Computed values

CdHgTe2 (space group P2_1/c), sheet, number of layers: 3 | HSE06+D3(BJ) | electron effective mass m* 0.15 m_e
Ba3IrO6 (space group C2/m), (010) surface, 6.0 Å film | HISS (remark: not the ground state; doubtful: it includes the strain energy of another functional's geometry) | surface energy σ 0.65 J/m²
Pt4S4Se3Te (space group P3m1), neutral S vacancy (site 4 of 4), 36-atom cell | HSE06 | electronic density of states near the Fermi level (within about 0.4 eV) 0.124 states/eV per atom
Ta4AlS8 (space group F-43m), vanadium incorporated on the tantalum sublattice, 6.25% V doping | HSE06 (remark: doubtful: the cells may differ in a second way, such as a distortion that only some of them made, so their differences needn't come from the stated change) | electronic density of states near the Fermi level (within about 0.4 eV) 0.201 states/eV per atom
CsIBr2 (space group R-3m), (10-10) surface, 7.4 Å film | PBEsol | surface energy σ 0.10 J/m²
RbBaHgBi (space group F-43m) | MACE-MPA-0+D3(BJ) (machine-learned potential) | ΔE_f -0.60 eV atom⁻¹
CuSn2 (space group Pnma) | HISS+SOC | computed E_g 0.00 eV
CaZnGe (space group P6_3/mmc) | vdW-DF3-opt1 | electronic density of states near the Fermi level (within about 0.4 eV) 0.215 states/eV per atom
Sc2HfIr2 (space group P-3m1), (11-20) facet, 6.7 Å slab | HSE06 | computed E_g 0.00 eV
LaPt2Zn2 (space group I4/mmm), (100) facet, 6.0 Å slab | r2SCAN+SOC (remark: doubtful) | electronic density of states near the Fermi level (within about 0.2 eV) 0.333 states/eV per atom
ScHf2Si2 (space group P4/mbm), (100) surface, 14.0 Å film | HSE06 | computed E_g 0.00 eV
Ta2Mo3CrC6 (space group P3m1), neutral molybdenum monovacancy (site 2 of 3), 48-atom supercell, referenced to the pure elements | r2SCAN+SOC | formation enthalpy 5.85 eV